## added fluorine atom in amorphous Hf<sub>41</sub>Si<sub>11</sub>N<sub>48</sub>, in one cell, at the highest saddle of the easiest endless path, with nearby atoms Hf 2.04, Hf 2.20, Hf 2.27, N 2.31 Å away
DFT-r2SCAN results
remark: a learned potential made the glass; no mode is imaginary here, as the unstable one also moves the host
ω<sub>min</sub> of the three F vibrational modes in the frozen-host approximation: 169 1/cm
partial-Hessian vibrational frequency (only the F atom displaced, middle of three modes): 361 1/cm
ω<sub>max</sub> of the three F vibrational modes in the frozen-host approximation: 561 1/cm

## amorphous gallium zinc oxide with an atomic Ga:Zn ratio of 1:2, O atom (neighbours Ga at 1.88 Å (which has 4 O), Ga at 1.88 Å (4 O), Zn at 1.95 Å (4 O)), quenched sample no. 5, free of defects, convolved with a 1 eV broadening function, energies calibrated on the observed peak of ZnO
LAK with a full core hole on r2SCAN geometries results
remark: not checked against measurements; a learned potential made the glass
O K-edge absorption cross section at the 1st of 4 peaks: 1.35 Mb
O K-edge absorption cross section at the 2nd of 4 peaks: 0.68 Mb
O K-edge XANES intensity at the top of peak 3 of 4 (as a cross section): 0.66 Mb
O K-edge XAS peak cross-section (peak 4 of 4): 0.53 Mb